DFT results

RPBE predicts that niobium at a substitutional site in fcc Ni has an on-site magnetic moment of the solute of -0.2 μB and a change in total magnetic moment due to the defect of -4.5 μB.
ωB97M-V/SMD//B3LYP-D4 with no outer waters gives aqueous [FeCl3(OH)]²⁻ (tetrahedral, quintet) an energy of the highest occupied molecular orbital of -7.657 eV, a LUMO energy level (E_LUMO, potentially a diffuse state) of 0.835 eV, a continuum solvation free energy ΔG_solv of -750.0 kJ mol⁻¹ and an electric dipole moment μ (centre-of-mass origin) of 1.11 D.
B3LYP-D4/C-PCM gives the second intermediate in the aqueous cleavage of the Ge-N bond of Ge(OH)3-NHGeH3 (a cluster model of germanium oxynitride) by OH⁻ (3 further explicit waters, etchant at 1 mol/L, associative path; at this point: adduct) a r(Ge–N_leaving) of 2.081 Å.
RPBE on rescaled r2SCAN geometries gives a free-standing (110) nanofilm (thickness 1.72 nm) of Al1 Pt1 in P2₁3 (30 atomic planes, both surfaces ending in Al 0.65 Å above the adjacent Al/Pt plane as cut, [1-10] transport direction, at 300 K) (remark: not checked against measurements) a ballistic Landauer conductance per width of 8.28 G₀/nm, an area-specific ballistic conductance G_bal/A of 0.367 ×10¹⁵ S/m², a Sharvin conductance per unit area relative to the bulk value of 1.62 and a σ/σ_bulk (same constant τ) of 1.26.
r²SCAN gives diffusion of the Zr_Ti-V_Ti complex in rock-salt TiN (path: the lowest for long-range travel) (remark: not checked against measurements) an Em of 4.52 eV, a ΔVm (> 0 if the migration barrier rises under compression) of 3.9 Å^3, a strain derivative of the migration barrier for biaxial strain in the (001) plane (tensile positive), minimum over orientations of -315 meV/%, a maximum ∂Em/∂ε_biax over orientations, (001) plane, tensile strain positive of -12 meV/%, a smallest signed change in migration barrier per unit tensile strain over all orientations, uniaxial stress along [100] of -129 meV/% and a max. dE_m/dε over orientations (uniaxial stress ∥ [100], tensile ε > 0) of 120 meV/%.
PBEsol on r2SCAN+rVV10 geometries predicts that rutile TiO2 with 1 In for Ti and 1 interstitial H in 8 formula units (lowest arrangement found, stress-free, space group P1, the ideal rutile cell's axes a ≤ b) (remark: not checked against measurements) has an average titanium Born charge along a of 5.79 e, an average Z*bb(Ti) of 5.86 e, a mean cc component of the Born effective charge tensor of Ti of 6.86 e, an average indium Born charge along a of 3.67 e, an average Z*bb(In) of 3.81 e and a mean cc component of the Born effective charge tensor of In of 4.13 e.
r²SCAN predicts that a gold interstitial defect in alpha-quartz SiO₂ in P3₂21 (net charge +1 e) (remark: such values missed their lab check; the frozen core may make Si's shifts 10 to 20% too large) has an initial-state ΔEB(Si 2p) w.r.t. perfect crystal (avg. of 2 atoms at r = 2.9 Å from defect center, lower-valued of 2 site types at this r) of 1.28 eV, an average initial-state Si 2p core-level shift (CLS, binding-energy scale) from pristine bulk for 2 atoms in the shell 2.9 Å from the defect center, higher in value of the shell's 2 environments of 1.39 eV and a Si 2p binding-energy shift from the defect-free crystal in the initial-state approximation (average of 2 atoms 3.3 Å from the defect center) of 0.91 eV.
HSE06 (relaxed in HSE06) predicts that fluorine incorporated in place of oxygen in an amorphous oxide of In, Ga and Zn in the atomic ratio 3:1:1 (site: O, original bond lengths: O–Zn 2.00 and 2.06 Å, O–In 2.12 and 2.21 Å) (remark: a learned potential made the glass; not checked against measurements; one site in one model) has a V_O filling energy per ½F₂ (charge 0 vacant, +1 occupied, εF at the CBM, negative if energy is released) of -4.81 eV and a V_O filling energy per ½F₂ (charge +2 vacant, +1 occupied, εF at the CBM, negative if energy is released) of -4.54 eV.
RPBE on r2SCAN+rVV10 geometries predicts that a lone chromium (Cr) atom on free-standing pristine monolayer h-BN, lattice stretched 6% in both in-plane directions (remark: the same calculation in r2SCAN+rVV10 missed its lab check) has a binding strength at the deepest site, measured from the isolated atom (positive if bound) of -0.07 eV and a transition-state energy for penetration relative to the free atom of 4.25 eV.
HSE06 gives tungsten at the tantalum position in B-Ta₂O₅ in C2/c a highest stable charge state of 1 e.
r2SCAN+rVV10//rev-vdW-DF2 gives an adlayer of NO on Si-terminated TiSi(210) (axes b < c < a) (0.97 nm² cell) (remark: not checked against measurements; the surface itself rearranges; a forced packing, past saturation) an average adsorption energy per adsorbate at a coverage of 13.3 nm⁻² (negative if bound) of -1.76 eV.
LAK on r2SCAN geometries gives an O atom (bonded to 2 In, 1 Ga and 1 Zn; 3.52 Å from the defect) at an O vacancy (charge 0; the missing O was bonded to 4 In; nearest metals In at 1.8 Å, In at 2.2 Å, In at 2.3 Å, In at 2.5 Å and In at 3.7 Å) in amorphous In-Ga-Zn oxide (In:Ga:Zn = 5:1:3) (remark: such values missed their lab check; a learned potential made the glass) a ¹⁷O QCC (C_Q) of 2.04 MHz.
LAK on r2SCAN geometries gives an O atom (bonded to 1 In and 2 Ga at 1.87 to 2.10 Å) in indium gallium oxide (amorphous, 3 In per 1 Ga) (quenched structure 2, no defects) (remark: such values missed their lab check; a learned potential made the glass) a ¹⁷O QCC (C_Q) of 5.55 MHz.
r2SCAN+rVV10 predicts that one W atom on suspended single-layer 1H-MoSe₂ containing one Mo vacancy (in its adsorbed configuration) (remark: this method missed its lab check) has an atom–sheet distance, measured from the sheet's mid-plane of 0.00 Å.
r2SCAN+rVV10 on rev-vdW-DF2 geometries gives an ordered monolayer of the alcohol C8H18O (R-OH → RO* + ½ H2, R = octyl) on pristine Co(0001) (remark: not checked against measurements; a small difference, which magnifies errors) a ΔE per added molecule (3.81 → 4.76 molecules/nm², ΔE < 0 favorable) of -0.6 eV and a ΔE per added molecule (4.76 → 5.44 molecules/nm², ΔE < 0 favorable) of -0.5 eV.
HSE06-D3(BJ)//r2SCAN+rVV10 predicts that the etch step (*Ge)2(*GeH)GeH + H2O(g) + H2O(g) → (*Ge)2GeH(OH) + *GeH2 + H2O(g) (H2O breaking the Ge-Ge dimer bond, with a second H2O as the proton's relay) on H-terminated Ge(100)-(2×1) (one H per dimer atom) (simulation box with 1.28 nm² in-plane area) (remark: not checked against measurements) has an E(slab with both reactants co-adsorbed) − E(slab) − ΣE(isolated molecules) of -0.53 eV, a ΔE (separated reactants → separated products) of 0.13 eV, an energy of the adsorbed products relative to the separated reactants of -0.22 eV and a desorption energy E_des of the volatile product of 0.35 eV.